* one NH3 molecule on free-standing trigonal-prismatic (1H) monolayer MoS2 with a single-ring pore of three Mo and three S columns: r2SCAN+rVV10 (remark: r2SCAN+rVV10 missed its lab check on the few such cases measured; the empty sheet may be in a higher spin state; one such state, which may not be the lowest) energy with respect to the free gas in the chemisorbed configuration -2.17 eV